Formula; Functional; Closest atomic contact across the interface [Å]; Interface dipole potential [eV]
Ti(0001)/cubic ZrO2(110) interface; r2SCAN+rVV10; 1.98; 2.74